{"compound": "La3LuNa4O4", "space_group": "I4mm", "method": "PBEsol", "elastic constant C33 [GPa]": 15.90, "elastic constant C44 [GPa]": 9.36, "Poisson's ratio (Hill average)": 0.199, "longitudinal speed of sound in a polycrystal [km/s]": 3.236, "transverse speed of sound in a polycrystal [km/s]": 1.984, "elastic Debye temperature [K]": 217.4}
{"compound": "Al2Cu4HfY", "space_group": "P-6m2", "method": "PBEsol", "elastic constant C33 [GPa]": 182.8, "elastic constant C44 [GPa]": 55.50, "Poisson's ratio (Hill average)": 0.279, "longitudinal speed of sound in a polycrystal [km/s]": 5.132, "transverse speed of sound in a polycrystal [km/s]": 2.842, "elastic Debye temperature [K]": 376.0}
{"compound": "Ag4CuAl5", "space_group": "P-6m2", "method": "PBEsol", "elastic constant C33 [GPa]": 206.6, "elastic constant C44 [GPa]": 41.02, "Poisson's ratio (Hill average)": 0.342, "longitudinal speed of sound in a polycrystal [km/s]": 4.910, "transverse speed of sound in a polycrystal [km/s]": 2.404, "elastic Debye temperature [K]": 321.5}
{"compound": "CuCaBN", "space_group": "P4/nmm", "method": "PBEsol", "elastic constant C33 [GPa]": 253.6, "elastic constant C44 [GPa]": 66.75, "Poisson's ratio (Hill average)": 0.256, "longitudinal speed of sound in a polycrystal [km/s]": 6.982, "transverse speed of sound in a polycrystal [km/s]": 4.000, "elastic Debye temperature [K]": 578.2}
{"compound": "Al3Os4Si", "space_group": "P4/mmm", "method": "HISS", "elastic constant C33 [GPa]": 460.2, "elastic constant C44 [GPa]": 158.0, "Poisson's ratio (Hill average)": 0.276, "longitudinal speed of sound in a polycrystal [km/s]": 5.943, "transverse speed of sound in a polycrystal [km/s]": 3.305, "elastic Debye temperature [K]": 466.6}
{"compound": "AlGa4N4As", "space_group": "I-4m2", "method": "HSE06", "elastic constant C33 [GPa]": 196.5, "elastic constant C44 [GPa]": 104.0, "Poisson's ratio (Hill average)": 0.292, "Vickers hardness (empirical estimate) [GPa]": 11.56, "longitudinal speed of sound in a polycrystal [km/s]": 6.836, "transverse speed of sound in a polycrystal [km/s]": 3.702}
{"compound": "Sc3C2", "space_group": "R-3c", "method": "PBEsol", "elastic constant C33 [GPa]": 239.2, "elastic constant C44 [GPa]": 73.03, "Poisson's ratio (Hill average)": 0.289, "longitudinal speed of sound in a polycrystal [km/s]": 7.890, "transverse speed of sound in a polycrystal [km/s]": 4.301, "elastic Debye temperature [K]": 580.9}
{"compound": "TiN2O6F2", "space_group": "P-3", "method": "rVV10", "elastic constant C33 [GPa]": 25.57, "elastic constant C44 [GPa]": 26.80, "Poisson's ratio (Hill average)": 0.153}
{"compound": "Ga2Ti6C", "space_group": "P4/mmm", "method": "PBEsol", "elastic constant C33 [GPa]": 199.7, "elastic constant C44 [GPa]": 86.70, "Poisson's ratio (Hill average)": 0.259, "longitudinal speed of sound in a polycrystal [km/s]": 6.760, "transverse speed of sound in a polycrystal [km/s]": 3.854, "elastic Debye temperature [K]": 520.2}
{"compound": "α-MgH2", "method": "r2SCAN", "elastic constant C33 [GPa]": 144.2, "elastic constant C44 [GPa]": 41.18, "Poisson's ratio (Hill average)": 0.212, "longitudinal speed of sound in a polycrystal [km/s]": 8.490, "transverse speed of sound in a polycrystal [km/s]": 5.130, "elastic Debye temperature [K]": 784.6}
{"compound": "AgZnVO4", "space_group": "I-4", "method": "LDA", "elastic constant C33 [GPa]": 96.83, "elastic constant C44 [GPa]": 17.65, "Poisson's ratio (Hill average)": 0.405, "longitudinal speed of sound in a polycrystal [km/s]": 4.388, "transverse speed of sound in a polycrystal [km/s]": 1.752, "elastic Debye temperature [K]": 242.9}
{"compound": "HfAl2ZnN4", "space_group": "I-42m", "method": "PBEsol", "elastic constant C33 [GPa]": 263.2, "elastic constant C44 [GPa]": 95.63, "Poisson's ratio (Hill average)": 0.320, "longitudinal speed of sound in a polycrystal [km/s]": 6.645, "transverse speed of sound in a polycrystal [km/s]": 3.418, "elastic Debye temperature [K]": 500.6}
{"compound": "BaNi2Si2N", "space_group": "I4/mmm", "method": "vdW-DF3-opt2", "elastic constant C33 [GPa]": 234.8, "elastic constant C44 [GPa]": 56.64, "Poisson's ratio (Hill average)": 0.313, "longitudinal speed of sound in a polycrystal [km/s]": 5.777, "transverse speed of sound in a polycrystal [km/s]": 3.016, "elastic Debye temperature [K]": 402.5}
{"compound": "AgGaGe5", "space_group": "P4/mmm", "method": "HSE06", "elastic constant C33 [GPa]": 84.14, "elastic constant C44 [GPa]": 5.12, "Poisson's ratio (Hill average)": 0.425, "longitudinal speed of sound in a polycrystal [km/s]": 3.574, "transverse speed of sound in a polycrystal [km/s]": 1.291, "elastic Debye temperature [K]": 162.0}
{"compound": "AlSbSiS", "space_group": "P3m1", "method": "rev-vdW-DF2", "elastic constant C33 [GPa]": 25.83, "elastic constant C44 [GPa]": 7.56, "Poisson's ratio (Hill average)": 0.255}
{"compound": "ZnCs2Cl2Br2", "space_group": "I4/mmm", "method": "WC", "elastic constant C33 [GPa]": 25.49, "elastic constant C44 [GPa]": 2.36, "Poisson's ratio (Hill average)": 0.319, "longitudinal speed of sound in a polycrystal [km/s]": 2.517, "transverse speed of sound in a polycrystal [km/s]": 1.299, "elastic Debye temperature [K]": 135.7}
{"compound": "RbNaMg2Bi2", "space_group": "P4mm", "method": "PBEsol", "elastic constant C33 [GPa]": 17.31, "elastic constant C44 [GPa]": 5.85, "Poisson's ratio (Hill average)": 0.269, "longitudinal speed of sound in a polycrystal [km/s]": 2.501, "transverse speed of sound in a polycrystal [km/s]": 1.405, "elastic Debye temperature [K]": 145.4}
{"compound": "Ba2YS3", "space_group": "P-3m1", "method": "PBEsol", "elastic constant C33 [GPa]": 105.5, "elastic constant C44 [GPa]": 51.23, "Drude plasma energy (mean over directions) [eV]": 3.164, "Drude plasma energy (in the basal plane) [eV]": 3.646, "Drude plasma energy (along c) [eV]": 1.855, "resistivity times mean free path, ρλ (mean over directions) [10⁻¹⁶ Ω m²]": 30.68}
{"compound": "Y5Ag", "space_group": "P4/mmm", "method": "PBEsol", "elastic constant C33 [GPa]": 65.75, "elastic constant C44 [GPa]": 36.43, "Drude plasma energy (mean over directions) [eV]": 3.340, "Drude plasma energy (in the basal plane) [eV]": 3.798, "resistivity times mean free path, ρλ (mean over directions) [10⁻¹⁶ Ω m²]": 14.66, "resistivity times mean free path, ρλ (in the basal plane) [10⁻¹⁶ Ω m²]": 11.43}
{"compound": "Ta6CN5", "space_group": "P-31m", "method": "PBEsol", "elastic constant C33 [GPa]": 692.5, "elastic constant C44 [GPa]": 206.9, "Poisson's ratio (Hill average)": 0.248, "longitudinal speed of sound in a polycrystal [km/s]": 6.500, "transverse speed of sound in a polycrystal [km/s]": 3.764, "elastic Debye temperature [K]": 568.0}
{"compound": "zircon-type VLaO4", "method": "r2SCAN", "elastic constant C33 [GPa]": 293.6, "elastic constant C44 [GPa]": 37.41, "Poisson's ratio (Hill average)": 0.361, "longitudinal speed of sound in a polycrystal [km/s]": 5.968, "transverse speed of sound in a polycrystal [km/s]": 2.783, "elastic Debye temperature [K]": 376.6}
{"compound": "Al3CuMoNb", "space_group": "R3m", "method": "PBEsol", "elastic constant C33 [GPa]": 375.0, "elastic constant C44 [GPa]": 117.3, "Poisson's ratio (Hill average)": 0.215, "longitudinal speed of sound in a polycrystal [km/s]": 7.174, "transverse speed of sound in a polycrystal [km/s]": 4.320, "elastic Debye temperature [K]": 585.5}
{"compound": "AlSc2LuO6", "space_group": "R3", "method": "PBEsol", "elastic constant C33 [GPa]": 263.8, "elastic constant C44 [GPa]": 88.87, "highest zone-centre vibration of the computed cell [cm⁻¹]": 646.6, "energy of mixing from LuSc3O6 and LuAl3O6 in the R3 structure [meV/atom]": 36.12, "Poisson's ratio (Hill average)": 0.304, "longitudinal speed of sound in a polycrystal [km/s]": 7.254}
{"compound": "Pb3SSe2", "space_group": "P-3m1", "method": "PBEsol", "elastic constant C33 [GPa]": 79.61, "elastic constant C44 [GPa]": 48.81, "Poisson's ratio (Hill average)": 0.265, "longitudinal speed of sound in a polycrystal [km/s]": 3.443, "transverse speed of sound in a polycrystal [km/s]": 1.947, "elastic Debye temperature [K]": 213.6}
{"compound": "BeGaAlSe4", "space_group": "I-4", "method": "B3LYP+SOC", "elastic constant C33 [GPa]": 76.78, "elastic constant C44 [GPa]": 40.16, "Poisson's ratio (Hill average)": 0.225, "longitudinal speed of sound in a polycrystal [km/s]": 4.576, "transverse speed of sound in a polycrystal [km/s]": 2.725, "elastic Debye temperature [K]": 313.2}
{"compound": "NbCsNa2O4", "space_group": "I-42m", "method": "PBEsol", "elastic constant C33 [GPa]": 49.74, "elastic constant C44 [GPa]": 15.14, "Poisson's ratio (Hill average)": 0.303, "longitudinal speed of sound in a polycrystal [km/s]": 4.055, "transverse speed of sound in a polycrystal [km/s]": 2.154, "elastic Debye temperature [K]": 275.1}
{"compound": "ZnNiCaSi2", "space_group": "I-4m2", "method": "PBEsol", "elastic constant C33 [GPa]": 195.5, "elastic constant C44 [GPa]": 64.29, "Poisson's ratio (Hill average)": 0.260, "longitudinal speed of sound in a polycrystal [km/s]": 6.248, "transverse speed of sound in a polycrystal [km/s]": 3.558, "elastic Debye temperature [K]": 468.9}
{"compound": "TaSi2C3", "space_group": "P3m1", "method": "PBEsol", "elastic constant C33 [GPa]": 436.2, "elastic constant C44 [GPa]": 53.59, "Poisson's ratio (Hill average)": 0.298, "longitudinal speed of sound in a polycrystal [km/s]": 7.286, "transverse speed of sound in a polycrystal [km/s]": 3.911, "elastic Debye temperature [K]": 574.7}
{"compound": "CuPd3Ca2", "space_group": "R-3m", "method": "PBEsol", "elastic constant C33 [GPa]": 171.6, "elastic constant C44 [GPa]": 34.05, "Drude plasma energy (mean over directions) [eV]": 4.153, "Drude plasma energy (in the basal plane) [eV]": 4.016, "Drude plasma energy (along c) [eV]": 4.414, "resistivity times mean free path, ρλ (mean over directions) [10⁻¹⁶ Ω m²]": 16.33}
{"compound": "AgZr6P2", "space_group": "P-62m", "method": "PBEsol", "elastic constant C33 [GPa]": 185.2, "elastic constant C44 [GPa]": 72.87, "Poisson's ratio (Hill average)": 0.305, "longitudinal speed of sound in a polycrystal [km/s]": 5.555, "transverse speed of sound in a polycrystal [km/s]": 2.944, "elastic Debye temperature [K]": 366.9}
{"compound": "AgPdBa2C", "space_group": "P4/mmm", "method": "PBEsol", "elastic constant C33 [GPa]": 211.2, "elastic constant C44 [GPa]": 13.63, "Drude plasma energy (mean over directions) [eV]": 3.800, "Drude plasma energy (in the basal plane) [eV]": 2.890, "Drude plasma energy (along c) [eV]": 5.160, "resistivity times mean free path, ρλ (mean over directions) [10⁻¹⁶ Ω m²]": 18.72}
{"compound": "Ir3NbSi4", "space_group": "R3", "method": "HSE06", "elastic constant C33 [GPa]": 252.8, "elastic constant C44 [GPa]": 79.64, "Poisson's ratio (Hill average)": 0.296, "longitudinal speed of sound in a polycrystal [km/s]": 4.915, "transverse speed of sound in a polycrystal [km/s]": 2.646, "elastic Debye temperature [K]": 363.0}